First-principles data

diffusion of the Si self-interstitial along the (111) twin boundary in MnP-type NiSi by r2SCAN (remark: not checked against measurements; the defect's lowest form includes an antisite, and might come apart) => segregation energy from the same defect in bulk NiSi (negative if bound) -2.01 eV